{"formula": "orthorhombic Cl5CsGe2 (120) surface", "sg": "#31", "xc": "r2SCAN+rVV10", "surface energy [J/m2]": 0.16}
{"formula": "cubic InRh4Sc3 (110) surface", "sg": "#229", "xc": "r2SCAN", "surface energy [J/m2]": 1.73}